First-principles data

ωB97M-V//ωB97X-D3(BJ) predicts that gaseous Ni(vtms)(CO)3 (name: tricarbonyl(vinyltrimethylsilane)nickel) has a Ni 3d share of the orbital emptied by vertical ionization of 76 %, a C 2p share of the orbital emptied by vertical ionization of 9 %, a C 2s share of the orbital emptied by vertical ionization of 6 %, a O 2p share of the orbital emptied by vertical ionization of 4 %, a share of the orbital emptied by vertical ionization that lies outside the free atoms' occupied shells of 5 % and a root-mean-square radius of the orbital emptied by vertical ionization of 1.2 Å.